Simulation summary

We ran r2SCAN+rVV10 on Hf₂GaSb (space group P2₁) and found that its theoretical VBM–CBM gap is 0.0 eV.
We ran r2SCAN+rVV10 on CdTe2 (space group Pnnm) and found that its volume per atom is 32 Å^3/atom.
We ran r2SCAN+rVV10 on Zn3InPSe3 (space group R3m) and found that its density is 5.16 g/cm³, its formation energy with respect to competing phases is 17 meV per atom and its cohesive energy of the solid is 3.11 eV/atom.
We ran r2SCAN+U on Cd₂Ni₃TeO₈ (space group P4₃32) and found that its formation enthalpy is -1.3 eV/atom.
We ran HSE06+D3 on Li4Be2As2S (space group P-3m1) and found that its theoretical direct gap Eg^dir is 3.31 eV, its theoretical band-gap energy (incl. SOC) is 1.47 eV, its density is 3.04 g/cm³ and its formation energy with respect to competing phases is 44 meV per atom.
When NaCoPtO4 (space group Imma) is calculated with r2SCAN, the formation enthalpy is -1.2 eV/atom.
When an AgGaSiS₄(121) slab (space group I4̄) is calculated with r2SCAN (remark: may be polar), the surface energy per unit area is 0.5 J m⁻².
We ran r2SCAN on La₃Ti₂Ge₂Si₂N₁₁ (space group P4₂bc) and found that its bulk modulus B is 113 GPa.
We ran r2SCAN on Zn₃TeSe₂ (space group Imm2) and found that its density is 5.42 g/cm³, its formation energy with respect to competing phases is 16 meV per atom and its cohesive energy of the solid is 2.70 eV/atom.
When AlGe₂Si₂As (space group Pmn2₁) is calculated with r2SCAN+rVV10, from the elastic constants, the compressional wave speed in the polycrystal is 6.37 km s⁻¹, the S-wave velocity VS of the polycrystalline aggregate is 3.80 km s⁻¹ and the Debye temperature (TD) derived from the elastic tensor is 447 K.
When CaCu₄N₂ (space group P4₂/mnm) is calculated with r2SCAN, from the Fermi surface, the mean intraband plasma frequency is 2.87 eV.
When Li2MgAl (space group F-43m) is calculated with r2SCAN, the bulk resistivity at room temperature is 8 μΩ·cm.
We ran r2SCAN on Co₃Ni₇ (space group C2/m) and found that its total magnetic moment per atom is 1.1 μB per atom.
When TiPt₅Cd₂ (space group P4/mmm) is calculated with r2SCAN, the density is 16.18 g/cm³, the formation energy with respect to competing phases is 15 meV per atom, the cohesive energy of the solid is 5.03 eV/atom and the electronic density of states at the Fermi level N(EF) is 0.27 per eV per atom.
We ran r2SCAN on Ca4ZnSi7 (space group Fmm2) and found that its total magnetic moment per atom is 0.0 μB per atom.
When TmWB₄ (space group Pbam) is calculated with Meep, on r2SCAN with the gap of HSE06, the WGP extinction ratio at λ = 248 nm is 40.0 dB and the wire-grid pass-axis transmission (248 nm) is 42 %.